According to PBEsol, Pb5ZnSe6 (C2/m) has a shear modulus (VRH average) of 19.55 GPa, a Hill-averaged Young's modulus of 52.08 GPa, a ν_VRH of 0.332, a speed of sound (longitudinal, polycrystalline) of 3.085 km s⁻¹ and a polycrystalline transverse sound velocity of 1.548 km s⁻¹.
At the rev-vdW-DF2 level, TlCdCsCl6 (P312) shows a shear modulus (VRH average) of 5.09 GPa, a Hill-averaged Young's modulus of 13.70 GPa, a single-crystal elastic constant C11 of 30.62 GPa, a single-crystal elastic constant C12 of 18.11 GPa and a single-crystal elastic constant C13 of 11.71 GPa.